Computed values

With RPBE-D3//r2SCAN+rVV10, we obtain for Mo(NtBu)2(NMe2)2 adsorbed on α-cristobalite SiO2(101) with 2.4 OSiMe3 and 2.4 OH per nm² (molecularly adsorbed at 0.61 per nm²) (remark: not checked against measurements; one of several forms of this termination) an adsorption energy, negative when adsorption is favourable of -0.84 eV.